DFT results

wurtzite ZnO in P63mc, Pd on Zn's site, charge +2, spin 1, about C3v symmetry, nucleus: Zn with 4 O at 1.94 to 2.01 Å, 3.37 Å from the atom with the most spin, mean of 6 alike
functional: DD-PBE0 on HSE06 geometries
quadrupole coupling eQVzz/h of ⁶⁷Zn: 16.9 MHz
net spin on the atom (in its Voronoi cell): 0.009 electrons